clean, distorted cubic TaN(100) surface, surface Ta atom (bonded to 5 N, and to F of the adsorbate; 0.5 Å below the adsorbate-free surface's top heavy atom; one of 4 alike) beside reacted SF4 (split into S (on Ta) and 4 × F (on Ta)), coverage 0.65 × 10¹⁴ cm⁻² by RPBE ΔSCF on r2SCAN+rVV10 geometries (remark: its lab check passed, but had no case like this; the thin slab distorts; the surface is metastable, as it has a lower form; the slab is probably too thin, so it may be 0.4 eV off; other products may be lower) → XPS chemical shift of Ta 4f7/2 from the substrate component 0.32 eV